Simulation summary

Task: estimate the DFT-r2SCAN result for ordered Zr₀.₅Ti₂.₅O [Imm2] (remark: doubtful: the cells may differ in a second way, such as a distortion that only some of them made, so their differences needn't come from the stated change).
Answer: density ρ 5.272 g cm⁻³, average nearest-neighbor distance 2.092 Å, lattice parameter along the a axis 5.968 Å, cell parameter along the b axis 8.003 Å, c lattice constant 4.781 Å and mean interatomic distance between zirconium and its 2 nearest neighbouring atoms 2.339 Å